Task: estimate the r2SCAN ΔSCF on r2SCAN+rVV10 geometries result for a surface Hf atom (bonded to 6 O, and to O of the adsorbate; 1.7 Å below the adsorbate-free surface's top heavy atom) beside the adsorbed product of the step O-H* + O-Hf(OtBu)3* → (O)2Hf(OtBu)2* + tBuOH (earlier: Hf(OtBu)4 binds at O-H and loses OtBu as tBuOH) on hydroxylated monoclinic HfO2(-111) surface (2.3 terminal OH/nm², 2.3 bridging OH/nm²) (θ = 0.76 nm⁻²) (remark: its lab check passed, but had no case like this; its calibration, in a metal, may not carry over; the product may have lower forms; less sure for a transition metal in a compound).
Answer: Hf 4f7/2 binding energy (referenced to the vacuum level of the adsorbate-free surface, calibrated to one measured line) 21.59 eV

Q: What does r2SCAN ΔSCF on r2SCAN+rVV10 geometries give for a Hf atom (bonded to 4 Cl, and to O of the surface) of intact adsorbed HfCl4 on α-quartz SiO2(10-10) with 7.6 vicinal silanols per nm² (θ = 0.76 nm⁻²) (remark: its lab check passed, but had no case like this; its calibration, in a metal, may not carry over; less sure for a transition metal in a compound)?
A: The Hf 4f7/2 binding energy (referenced to the vacuum level of the adsorbate-free surface, calibrated to one measured line) is 23.30 eV.